With DFT-r2SCAN, we obtain for La₂ReO₅ in I4/m, #87 a net spin moment of 0.00 Bohr magnetons per atom. With DFT-r2SCAN, we obtain for MgNi₃ in I4/mmm, #139 a net spin moment of 0.38 Bohr magnetons per atom. Calculations on Ti₃NiGa₂ in P-6m2, #187 with DFT-r2SCAN yield a net spin moment of 0.55 Bohr magnetons per atom. With DFT-r2SCAN, we obtain for KSiBS₄ in I222, #23 a net spin moment of 0.00 Bohr magnetons per atom. With r2SCAN+D4, we obtain for PH₂F₃ in P1, #1 a net spin moment of 0.00 Bohr magnetons per atom. Calculations on Gd₃Ni₃Bi₄ in I-43d, #220 with DFT-PBE yield a net spin moment of 0.70 Bohr magnetons per atom. Calculations on RbNaHfF₆ in P4/nmm, #129 with DFT-r2SCAN yield a net spin moment of 0.00 Bohr magnetons per atom. With DFT-PBE, we obtain for Ta₆GaSn in Pm-3, #200 a net spin moment of 0.00 Bohr magnetons per atom.